DFT results

Q: What does DFT (r2SCAN) give for a Ga_Al center in aluminum (Fm-3m)?
A: The magnetic moment of Ga is 0 μB and the shortest Ga-Al distance is 2.83 Å.

Task: estimate the HSE06 ΔSCF on r²SCAN geometries result for a Re_Ga center in zinc-blende gallium phosphide (charge 0, atom: Ga with 4 P at 2.36 to 2.38 Å, 3.9 Å from the defect) (remark: such values missed their lab check, which had only other elements; one k-point can split like atoms by about 0.3 eV).
Answer: core-level Ga 2p binding-energy shift (relative to the perfect crystal) -0.11 eV

Task: estimate the PBEsol ΔSCF on r²SCAN+rVV10 geometries result for a C atom (in C2H4; bonded to H and C, and to 3 Ta of the surface) of reacted GaEt3 (split into C2H5Ga (on Ta), C2H5 (on Ta), C2H4 (on Ta) and H (on Ta)) on pristine Ta(110) (coverage = 0.81/nm2) (remark: not checked against measurements; other products may be lower).
Answer: core-level C 1s binding-energy shift (relative to C bonded to 2 H, C and Ga in gaseous GaEt3, after adding the adsorbate-free surface's work function) -0.99 eV

Q: What does LC-ωPBE-D3(BJ)/SMD//B3LYP-D4 give for F⁻-mediated hydrolysis of the Si–O linkage in the SiO2 model compound SiF3-OSi(OH)3 under aqueous conditions (associative pathway, 3 additional explicit waters, etchant concentration 1 mol/L) (remark: this method missed its lab check)?
A: The Gibbs energy of the reactant complex relative to the separated reactants (25 °C) is 9.1 kJ/mol, the Gibbs energy of the first intermediate relative to the separated reactants (adduct, 25 °C) is -26.8 kJ/mol, the Gibbs energy of the second transition state relative to the separated reactants (Si-O forms, 25 °C) is 7.3 kJ/mol, the Gibbs energy of the second intermediate relative to the separated reactants (adduct, 25 °C) is -5.3 kJ/mol, the Gibbs energy of the third transition state relative to the separated reactants (H transfer, 25 °C) is 11.6 kJ/mol and the Gibbs energy of the third intermediate relative to the separated reactants (adduct, 25 °C) is 12.3 kJ/mol.

Task: estimate the hybrid DFT (HSE06) result for a Ti_Hf-Sc_Hf pair in HZO (Pc) (polar orthorhombic phase, Hf and Zr in alternate (001) planes, charge 0, spin 1/2, about C1 symmetry, nucleus: Zr with 7 O at 2.03 to 2.26 Å, 3.16 Å from the atom with the most spin) (remark: not checked against measurements; a lower, rearranged state exists).
Answer: quadrupole coupling eQVzz/h of ⁹¹Zr -35.9 MHz and field-gradient asymmetry η 0.69

Q: What does RPBE//rev-vdW-DF2 give for the reaction Ru(CH2CHCHCH2)(PhEt)* → Ru(CH2CHCHCH2)* + PhEt* on Ru(10-15) precovered with 11.8 H per nm² (1.69 nm² cell, PhEt: ethylbenzene)?
A: The energy of the transition state relative to the gas-phase reactant is 0.19 eV.

Task: estimate the r²SCAN+rVV10 result for the reaction P-O + HBr → P-Br + H-O of one molecule with one P-O bond in borophosphosilicate glass (BPSG) with 3 B and 2 P atoms per 14 Si atoms (Si28B6P4O75 cell) (at one 1.58 Å bond picked for a low transition state and for a low product, with the attacked P bonded to 4 O, and the leaving O to 1 P and 1 Si at an angle of 137° to the bond, at the transition state) (remark: the glass is a bond-switching model; other bonds change too; the highest of 2 saddles; a higher saddle may lie on the way).
Answer: Bader charge of the attacked P 3.37 e, Bader charge of the leaving O -1.50 e, Bader charge of the molecule's Br -0.38 e and Bader charge of the transferred H 0.68 e

Task: estimate the r²SCAN on HSE06 geometries result for a Vac_Ga-Sn_Ga pair in cubic gallium arsenide (charge 0, spin 1, about Cs symmetry, nucleus: Ga with 4 As at 2.44 to 2.47 Å, 2.44 Å from the atom with the most spin) (remark: probably depends on the cell's size; the isotropic part lacks core polarization; in a test radical the isotropic part was over 25% off the all-electron value).
Answer: isotropic ⁶⁹Ga hyperfine coupling a -17.4 MHz and axial ⁶⁹Ga hyperfine coupling b (A∥ = a + 2b) 1.02 MHz

Q: What does r²SCAN+rVV10 give for Si/Sn co-doped orthorhombic Pbcn HfO2 with 3.12% Si and 3.12% Sn on the cation sites (fully relaxed, single Hf30SiSnO64 SQS)?
A: The mean Bader charge of Si is 3.31 e, the mean Bader charge of Hf is 2.74 e, the mean Bader charge of Sn is 2.62 e and the mean Bader charge of O is -1.38 e.

Task: estimate the r²SCAN+rVV10 result for the RhAl(110)/w-AlN(0001)/RhAl(110) heterostructure under short-circuit boundary conditions (8 cation planes thick, CsCl-type RhAl strained to fit the film, abrupt single-domain model, polarized from bottom to top, with one N moved from the film's outermost layer into the electrode at the top interface, one per 83 Å², neutral cell, planes counted from the interface that the polarization points away from) (remark: not checked against measurements; the electrode is strained by up to 6.4%).
Answer: mean cation Bader charge in cation plane 1 2.39 e, mean cation Bader charge in cation plane 2 2.40 e, mean cation Bader charge in cation plane 3 2.40 e, mean cation Bader charge in cation plane 4 2.40 e, mean cation Bader charge in cation plane 5 2.40 e and mean cation Bader charge in cation plane 6 2.40 e

Task: estimate the harmonic transition-state theory on optB88-vdW//rev-vdW-DF2 result for the reaction MoCp2Cl2* → MoCp2Cl* + Cl* on Mo(110) precovered with 3.4 C2H5 per nm² (slab area 1.75 × 10⁻¹⁴ cm² per cell) (remark: the same calculation in rev-vdW-DF2 missed its lab check on clean surfaces' barriers; an adsorbed state may be short-lived; it may split as it lands; may be too fast, as any rise to the separated fragments isn't counted).
Answer: log10 of the forward rate constant in s⁻¹ (200 °C) 8.6, log10 of the forward rate constant in s⁻¹ (300 °C) 9.2 and log10 of the forward rate constant in s⁻¹ (400 °C) 9.7

Q: What does r²SCAN+rVV10 give for the band of the antisymmetric C-H stretch of CH3 bonded to C (4 modes per cell) at the reacting site after the step O-H* + SiMe3(NEt2) → O-SiMe2(NEt2)* + CH4 on α-cristobalite SiO2(101) surface with 4.9 single silanol groups per nm² (computational cell 1.6 nm² in area) (remark: not checked against measurements; the product may have lower forms)?
A: The infrared intensity (per cell, field normal to the surface) is 18 km/mol.

Q: What does PBEsol on HSE06 geometries give for a S_O-S_O pair in monoclinic gallium(III) oxide (charge +1, spin 1/2, on the O site with 3 Ga at a mean 1.91 Å and the O site with 3 Ga at a mean 1.91 Å, about Ci symmetry, nucleus: O with 3 Ga at 1.84 to 1.95 Å, 3.14 Å from the atom with the most spin, mean of 2 alike) (remark: this charge is never the stable one)?
A: The isotropic ¹⁷O hyperfine coupling a is -7.04 MHz, the axial ¹⁷O hyperfine coupling b (A∥ = a + 2b) is -2.63 MHz, the quadrupole coupling eQVzz/h of ¹⁷O is 5.28 MHz and the net spin on the atom (in its Voronoi cell) is 0.016 electrons.

Q: What does r²SCAN+rVV10//rev-vdW-DF2 give for Ni(iPr-dad)2 adsorbed on Ni/Si-terminated NiSi(010) (axes b < a < c) (iPr-dad: 1,4-diisopropyl-1,4-diazabutadiene) (remark: the same calculation in rev-vdW-DF2 missed its lab check)?
A: The adsorption energy (negative if bound) is -3.89 eV and the formation energy (against Ni(s), CH4(g), NH3(g) and H2(g)) is 13.99 eV.

Q: What does HISS give for a regular Ge-Ge bond decorated with 2 H near the Ge(001)/GeO2 interface (located in Ge, interface 1 at a distance of 1.1 Å) (remark: one site in one model; the passivant doesn't stay bonded at the defect; its depth differs with its charge; not checked against measurements)?
A: The binding energy (positive if bound) relative to 2 free H atoms (Fermi level at the VBM of Ge) is 4.63 eV.

Task: estimate the rev-vdW-DF2//r²SCAN+rVV10 result for the removal of one surface atom as AlBr3(g) on initially bare amorphous Al2O3, after replacing 2.7 O per nm² by 2 Br each (1.11 nm² cell) (remark: not checked against measurements; a rebuilt layer, which a real surface needn't reach; an upper bound; one patch of a glass that a learned potential made).
Answer: removal energy (at the easiest site found, with any ligands taken from the surface) 3.96 eV